{"formula": "bare In0.5Ga0.5As(110)", "case": "etch step (*AsH)(*Br)2GaBr → the surface without it + GaBr3(g) (GaBr3 leaving; once the site has reacted with 3 HBr), 1.46 nm² cell", "xc": "r2SCAN+rVV10", "remark": "not checked against measurements; no saddle was found; the alloy is an ordered stand-in", "ΔE‡ [eV]": 1.71}
{"formula": "4H-SiC(0001), with one H on each top Si atom", "case": "etch step (*C)SiF3 + HF(g) + H2O(g) → *CH + H2O(g) + SiF4(g) (HF breaking the last Si-C back bond, with H2O as the proton's relay; once the site has reacted with 2 HF), 0.98 nm² cell", "xc": "HSE06-D3(BJ)//r2SCAN+rVV10 with a ωB97M-V cluster correction", "remark": "r2SCAN+rVV10 missed its lab check on barriers; a barrierless path may exist; a higher saddle may lie on the way; a lower path may exist; on the hexagonally stacked one of this polytype's two terraces; the saddle covers only a later part of the step", "barrier height ΔE‡ above the adsorbed pre-reaction complex [eV]": 1.52, "transition-state energy relative to the separated reactants [eV]": 0.85}
{"formula": "LiF (100) surface", "case": "ligand transfer F* + AlF(CH3)2 → CH3* + AlF2(CH3), which hands CH3 to a top Li atom (originally bonded to 5 F), periodic surface cell, 1.18 nm² in area", "xc": "ωB97M-V//r2SCAN+rVV10", "remark": "r2SCAN+rVV10 missed its lab check on barriers; no saddle was found", "barrier height measured from the adsorbed state [eV]": 3.09}
{"formula": "amorphous Si2N2O with 1.7 NH2, 3.4 OH and 3.4 NH per nm²", "case": "etch step (*O)Si(OH)3 + H2O(g) + H2O(g) → *OH + H2O(g) + Si(OH)4(g) (H2O breaking the last Si-O back bond, with a second H2O as the proton's relay; once the site has reacted with 2 H2O), at the Si that starts bonded to O at 1.62, O at 1.63, O at 1.63 and O at 1.68 Å, whose 1.68 Å bond breaks, 1.18 nm² cell", "xc": "r2SCAN+rVV10", "remark": "this method missed its lab check on barriers; a higher saddle may lie on the way; its edge-sharing tetrahedra may be unusually reactive; one patch of a glass that a learned potential made; one site of one small amorphous model; the saddle covers only a later part of the step; the surface is metastable, as it has a lower form", "barrier height ΔE‡ above the adsorbed pre-reaction complex [eV]": 1.41, "transition-state energy relative to the separated reactants [eV]": -0.10}
{"formula": "(0001)-oriented beta-Si3N4 with surface concentrations of 6.0 NH2/nm2 and 6.0 NH/nm2", "case": "reaction N-H* + SnMe(NMe2)3 → N-SnMe(NMe2)2* + HNMe2 (first ligand exchange), simulation box cross-sectional area: 1.50 nm2", "xc": "r2SCAN+rVV10", "remark": "this method missed its lab check on barriers", "intrinsic activation energy (adsorbed state to transition state) [eV]": 0.77, "transition-state energy relative to the separated reactants [eV]": 0.02, "reverse activation barrier Ea,r with respect to the adsorbed products [eV]": 1.05, "overall energy barrier including desorption (largest rise from any state to a subsequent one) [eV]": 0.77}
{"formula": "adsorbate-free Al(111)", "case": "reaction W(CO)6 → W(CO)5* + CO* (dissociative adsorption), slab model with a 1.10 nm² lateral cell", "xc": "rev-vdW-DF2//r2SCAN+rVV10", "remark": "r2SCAN+rVV10 missed its lab check on barriers", "ΔE‡ (from the adsorbed state) [eV]": 0.21, "transition-state energy relative to the separated reactants [eV]": -0.13, "reverse barrier [eV]": 0.05, "max(Ej − Ei) over all states i and later states j of the reaction path [eV]": 0.21}
{"formula": "GaF3(01-12) with one added GaF3 unit", "case": "ligand transfer F* + HCl → Cl* + HF, which hands Cl to the added Ga atom (originally bonded to 6 F), 2.01 nm² cell", "xc": "HSE06-D3(BJ)//r2SCAN+rVV10", "remark": "r2SCAN+rVV10 missed its lab check on barriers; a barrierless path may exist; a surface atom is also pulled from its site; the saddle may be that of another motion", "barrier height measured from the adsorbed state [eV]": 0.46, "transition-state energy relative to the separated reactants [eV]": 0.18, "reverse barrier height referenced to the adsorbed products [eV]": 1.61}
{"formula": "InN (10-10) surface, otherwise clean", "case": "reaction Ga(CH3)3(g) + NH2* → NH(Ga(CH3)2)* + CH4(g) (exchange with a surface group; the two bonds swap partners) at a surface In atom, neighbouring N site occupied by H, cell area 1.61 nm²", "xc": "RPBE//r2SCAN+rVV10", "remark": "not checked against measurements; a barrierless path may exist; a higher saddle may lie on the way; a lower path may exist; the surface rearranged as it relaxed", "ΔE‡ (from the adsorbed state) [eV]": 1.81, "transition-state energy relative to the separated reactants [eV]": 1.35, "Eb,rev referenced to the adsorbed products [eV]": 1.50}
{"formula": "SiO2 (amorphous) with 2.1 × 10¹⁴ OSiMe3/cm² and 2.1 × 10¹⁴ OH/cm²", "case": "etch step (*O)3Si(OH) + HF(g) + H2O(g) → (*O)3SiF + H2O(g) + H2O(g) (HF replacing OH, with H2O as the proton's relay), at the Si atom initially coordinated to four O atoms at 1.60, 1.61, 1.62 and 1.65 Å, breaking the 1.62 Å bond, 1.45 nm² supercell", "xc": "HSE06-D3(BJ)//r2SCAN+rVV10", "remark": "r2SCAN+rVV10 missed its lab check on barriers; one patch of a glass that a learned potential made; one site of one small amorphous model", "barrier height ΔE‡ above the adsorbed pre-reaction complex [eV]": 0.93, "transition-state energy relative to the separated reactants [eV]": -0.18, "reverse activation barrier with respect to the adsorbed final state [eV]": 0.89, "overall energy barrier (largest increase from any state to a subsequent one, including desorption) [eV]": 1.12}
{"formula": "H-covered Si(110) surface, apart from the reacting sites", "case": "reaction SiH2Cl2(g) → SiH2Cl* + Cl* (dissociative adsorption) at two top atoms that face each other across a trough (bare Si and bare Si), slab model with a 1.25 nm² lateral cell", "xc": "HSE06-D3(BJ)//r2SCAN+rVV10", "remark": "r2SCAN+rVV10 missed its lab check on barriers; a lower path may exist", "ΔE‡ (from the adsorbed state) [eV]": 0.35, "transition-state energy relative to the separated reactants [eV]": -0.09, "reverse barrier [eV]": 2.46, "max(Ej − Ei) over all states i and later states j of the reaction path [eV]": 0.35}
{"formula": "Ge(100)-(2×1):H, one H per surface dimer atom", "case": "reaction Ge-H* + ZrCp(NMe2)3 → Ge-Zr(C5H5)(NMe2)2* + HNMe2 (ligand exchange on a hydrogen-ended surface), slab model with a 1.28 nm² lateral cell", "xc": "RPBE//r2SCAN+rVV10", "remark": "not checked against measurements; a lower path may exist", "ΔE‡ (from the adsorbed state) [eV]": 0.32, "transition-state energy relative to the separated reactants [eV]": 0.95, "Eb,rev referenced to the adsorbed products [eV]": 0.17, "overall energy barrier including desorption (largest rise from any state to a later one) [eV]": 0.95}
{"formula": "clean r-TiO2(110)", "case": "reaction N2H4 → NHNH2* + H* (dissociative adsorption), slab model with a 1.15 nm² lateral cell", "xc": "RPBE//r2SCAN+rVV10", "remark": "r2SCAN+rVV10 missed its lab check on barriers; sensitive to the slab's thickness", "ΔE‡ (from the adsorbed state) [eV]": 0.72, "transition-state energy relative to the separated reactants [eV]": -0.05, "reverse barrier [eV]": 0.13}
{"formula": "La2O3 (0001) (hexagonal, hydroxylated, 10.0 OH/nm²)", "case": "reaction O-H* + O-TiCl3* → (O)2TiCl2* + HCl (later ligand exchange; following O-H* + TiCl4 → O-TiCl3* + HCl; the grafted Ti is bonded to one O and two OH of the surface), slab model with a 1.20 nm² lateral cell", "xc": "r2SCAN+rVV10", "remark": "this method missed its lab check on barriers; no saddle was found", "forward reaction barrier, Ea,fwd [eV]": 1.53}
{"formula": "clean AlAs(001)-c(4×4)β", "case": "reaction HCl(g) → Cl* + H* (dissociative adsorption) at the two atoms of one dimer (bare As and bare As), the dimer is the middle one of its block, 1.28 nm² cell", "xc": "RPBE//r2SCAN+rVV10", "remark": "r2SCAN+rVV10 missed its lab check on barriers", "intrinsic activation energy (adsorbed state to transition state) [eV]": 1.01, "transition-state energy relative to the separated reactants [eV]": 1.08, "reverse barrier [eV]": 0.17, "overall barrier Eb (biggest climb from any state to a downstream state in the energy diagram) [eV]": 1.08}
{"formula": "otherwise clean InSb(110)", "case": "reaction H* + H* → H2(g) (recombinative desorption) at two bonded surface atoms (In-H and Sb-H), 1.80 nm² cell", "xc": "HSE06-D3(BJ)//r2SCAN+rVV10", "remark": "r2SCAN+rVV10 missed its lab check on barriers", "forward reaction barrier, Ea,fwd [eV]": 1.22, "Eb,rev referenced to the adsorbed products [eV]": 1.57}
{"formula": "fluorinated bixbyite Y2O3(111) with 3.1 F/nm²", "case": "ligand transfer F* + SiHCl(CH3)2 → Cl* + SiHF(CH3)2, which hands Cl to a top Y atom (originally bonded to 3 O and 3 F), periodic surface cell, 1.94 nm² in area", "xc": "rev-vdW-DF2//r2SCAN+rVV10", "remark": "r2SCAN+rVV10 missed its lab check on barriers; the reagent may bind far more strongly at the surface's O", "barrier height measured from the adsorbed state [eV]": 1.01, "overall barrier including desorption (largest rise from any state to a later one) [eV]": 1.01}
{"formula": "Si0.5Ge0.5(100)-(2×1), with one Cl on each dimer atom", "case": "etch step (*Si)2GeCl2 → the surface without it + GeCl2(g) (GeCl2 leaving; once the site has reacted with 1 HCl), at the Ge that starts bonded to Cl at 2.17, Cl at 2.19, Si at 2.41 and Si at 2.43 Å, whose 2.43 Å bond breaks, whose 2.41 Å bond breaks, 1.22 nm² cell", "xc": "HSE06-D3(BJ)//r2SCAN+rVV10", "remark": "r2SCAN+rVV10 missed its lab check on barriers; includes the strain of a crowded layer; one random arrangement of the alloy", "kinetic barrier [eV]": 1.77, "reverse activation barrier measured from an intermediate state [eV]": 1.11, "overall energy barrier (largest increase from any state to a subsequent one, including desorption) [eV]": 2.41}
{"formula": "hydroxylated wurtzite ZnO(0001) with 5.6×10¹⁴ cm⁻² bridging OH groups", "case": "reaction OH* + H2S → SH* + H2O (surface group's replacement), slab model with a 1.08 nm² lateral cell", "xc": "RPBE//r2SCAN+rVV10", "remark": "not checked against measurements; a barrierless path may exist; a higher saddle may lie on the way; the polar slab has an unscreened field; the product isn't quite the equation's; the saddle covers only a later part of the step", "ΔE‡ (from the start of the path) [eV]": 0.40, "transition-state energy relative to the separated reactants [eV]": -0.79}
{"formula": "bare m-HfO2(-111) surface", "case": "etch step *OH + *OH → *O + H2O(g) (H2O forming from OH and a neighbouring OH; once the site has reacted with 2 HF), periodic surface cell, 1.31 nm² in area", "xc": "rev-vdW-DF2//r2SCAN+rVV10", "remark": "not checked against measurements; a higher saddle may lie on the way; the initial surface may have a lower form; the reference surface relaxed to a lower form; the saddle covers only a later part of the step", "ΔE‡ [eV]": 1.60}
{"formula": "a-Si:H (10% H, H12Si108 cell)", "case": "reaction Si-Si + H2S → Si-SH + H-Si of one molecule with one Si-Si bond, for cleavage of one 2.35 Å bond selected for a low saddle-point energy, between the attacked Si (bonded to 4 Si) and the leaving Si (bonded to 4 Si, at 99°, 104° and 119° to the bond)", "xc": "r2SCAN+rVV10", "remark": "barely checked against measurements; a learned potential made the glass; probably about 0.2 eV too low, to judge by coupled cluster on molecules; the highest of 2 saddles", "activation energy Ea from the lowest-energy pre-reaction state at the bond [eV]": 0.76}
{"formula": "pristine MgO(100) surface", "case": "reaction TiCl4 → TiCl3* + Cl* (dissociative adsorption), slab model with a 1.41 nm² lateral cell", "xc": "ωB97M-V//r2SCAN+rVV10", "remark": "r2SCAN+rVV10 missed its lab check on barriers; the saddle covers only part of the step", "ΔE‡ (from the adsorbed state) [eV]": 1.05, "transition-state energy relative to the separated reactants [eV]": -1.36}
{"formula": "non-crystalline TiSi2O6", "case": "reaction Si-O + H2O → Si-OH + H-O of one molecule with one Si-O bond, for one 1.66 Å Si–O bond chosen for a low-energy transition state, attacked Si bonded to 4 O, leaving O bonded to 1 Si and 1 Ti with a bond angle of 142°", "xc": "PBE0-D3(BJ) on r2SCAN+rVV10 geometries", "remark": "barely checked against measurements; a learned potential made the glass; other bonds change too; probably about 0.2 eV too low, to judge by coupled cluster on molecules; the search is unsure in glasses with a metal", "activation energy Ea from the lowest-energy pre-reaction state at the bond [eV]": 0.45}
{"formula": "otherwise clean GaP(001) with the 2×4 mixed-dimer reconstruction", "case": "reaction Cl* + H* → HCl(g) (recombinative desorption) at the two atoms of one dimer (Ga-Cl and P-H), simulation box cross-sectional area: 2.36 nm2", "xc": "RPBE//r2SCAN+rVV10", "remark": "r2SCAN+rVV10 missed its lab check on barriers; no saddle was found", "barrier height ΔE‡ [eV]": 1.24}
{"formula": "GaN (10-10) surface, otherwise clean", "case": "reaction SiH4(g) + NH2* → NH(SiH3)* + H2(g) (exchange with a surface group; the molecule's Si atom gives one of its own H atoms to the leaving group, and takes the surface's) at a surface Ga atom, neighbouring N site occupied by H, cell area 1.32 nm²", "xc": "HSE06-D3(BJ)//r2SCAN+rVV10", "remark": "not checked against measurements; a higher saddle may lie on the way; the reference surface relaxed to a lower form; the saddle covers only a later part of the step; the surface rearranged as it relaxed", "ΔE‡ (from the start of the path) [eV]": 2.69, "transition-state energy relative to the separated reactants [eV]": 0.31}
{"formula": "hydroxylated alpha-Al2O3 (0001) surface with 15.3 bridging OH groups per square nanometre", "case": "reaction O-H* + Fe(iPr-amd)2 → O-Fe(iPr-amd)* + HiPr-amd (first ligand exchange; iPr-amd = N,N'-diisopropylacetamidinato), slab model with a 1.37 nm² lateral cell", "xc": "rev-vdW-DF2//r2SCAN+rVV10", "remark": "r2SCAN+rVV10 missed its lab check on barriers; crowded by its periodic images", "ΔE‡ (from the adsorbed state) [eV]": 0.28, "transition-state energy relative to the separated reactants [eV]": -0.58, "Eb,rev referenced to the adsorbed products [eV]": 0.39}
{"formula": "MgF2 (110) surface", "case": "ligand transfer F* + B(CH3)3 → CH3* + BF(CH3)2, which hands CH3 to a top Mg atom (originally bonded to 5 F), periodic surface cell, 1.58 nm² in area", "xc": "r2SCAN+rVV10", "remark": "this method missed its lab check on barriers; a lower path may exist", "barrier height measured from the adsorbed state [eV]": 2.21, "transition-state energy relative to the separated reactants [eV]": 1.39, "reverse barrier height referenced to the adsorbed products [eV]": 0.17}
{"formula": "otherwise clean InAs(001)-β2(2×4)", "case": "reaction Cl* + H* → HCl(g) (recombinative desorption) at a threefold atom at the trench's edge and the dimer atom that it bears (In-Cl and As-H), 2.96 nm² cell", "xc": "rev-vdW-DF2//r2SCAN+rVV10", "remark": "r2SCAN+rVV10 missed its lab check on barriers", "forward reaction barrier, Ea,fwd [eV]": 0.95, "Eb,rev referenced to the adsorbed products [eV]": 0.15, "overall energy barrier including desorption (largest rise from any state to a later one) [eV]": 1.05}
{"formula": "non-crystalline LaAlO3", "case": "reaction Al-O + NH3 → Al-NH2 + H-O of one molecule with one Al-O bond, for the bond that gave the lowest TS in the search", "xc": "r2SCAN on r2SCAN+rVV10 geometries", "remark": "barely checked against measurements; a learned potential made the glass; probably about 0.2 eV too low, to judge by coupled cluster on molecules; the search is unsure in glasses with a metal", "activation energy Ea from the lowest-energy pre-reaction state at the bond [eV]": 0.87}
{"formula": "Au(111) with a terrace F density of 3.4 per nm²", "case": "etch step *AuF + *F → AuF2(g) (the Au is an adatom, and takes F from the terrace), periodic surface cell, 1.16 nm² in area", "xc": "r2SCAN+rVV10", "remark": "not checked against measurements", "Ea from an intermediate [eV]": 0.35, "reverse barrier height referenced to the adsorbed products [eV]": 0.93}
{"formula": "α-AlF3(11-20) surface", "case": "ligand transfer F* + HI → I* + HF, which hands I to a top Al atom (originally bonded to 5 F), periodic surface cell, 1.39 nm² in area", "xc": "RPBE//r2SCAN+rVV10", "remark": "r2SCAN+rVV10 missed its lab check on barriers", "barrier height measured from the adsorbed state [eV]": 0.45, "transition-state energy relative to the separated reactants [eV]": 0.41, "reverse barrier height referenced to the adsorbed products [eV]": 0.37}
{"formula": "bare monoclinic ZrO2(001)", "case": "etch step *OH + *OH → *O + H2O(g) (H2O forming from OH and a neighbouring OH; once the site has reacted with 2 HF), 1.07 nm² cell", "xc": "HSE06-D3(BJ)//r2SCAN+rVV10", "remark": "not checked against measurements; the initial surface may have a lower form; the surface is metastable, as it has a lower form", "kinetic barrier [eV]": 1.04, "reverse activation barrier with respect to the adsorbed final state [eV]": 0.05}
{"formula": "AlSb (110) surface, otherwise clean", "case": "reaction H* + H* → H2(g) (recombinative desorption) at two top atoms that face each other across a trough (Al-H and Sb-H), slab model with a 1.61 nm² lateral cell", "xc": "HSE06-D3(BJ)//r2SCAN+rVV10", "remark": "r2SCAN+rVV10 missed its lab check on barriers", "forward reaction barrier, Ea,fwd [eV]": 0.72, "Eb,rev referenced to the adsorbed products [eV]": 1.09}